{"compound": "trigonal Ca5LaGe3", "space_group": "P3m1", "system": "(0001) facet, same facet, different termination", "method": "PBEsol", "surface formation energy [J/m^2]": 0.56}